LaRu2GeP(1 0 0) slab (space group I4mm, No. 107), 6.2 Å slab by DFT-LDA => computed energy band gap 0.0 eV
CdAlSbSe (space group R3m) by HSE => electron band mass 0.13 m_0